Ta_Si at the 90° Shockley partial in silicon [Fd3̄m, cubic] (Burgers vector 1/6⟨112⟩, line along ⟨110⟩, glide plane (111), core structure: glide set, with the double-period reconstruction, one defect per 15.4 Å of line) was studied in r²SCAN, where its dNN(Ta), bulk, q = 0 equals 2.50 Å, its Löwdin atomic charge on Ta in the bulk (q = 0) equals 0.65 e, its Hirshfeld-projected atomic moment of tantalum in the bulk for defect charge 0 equals 0.65 μB and its ΔV_rel (bulk, q = 0) equals 9.9 Å^3.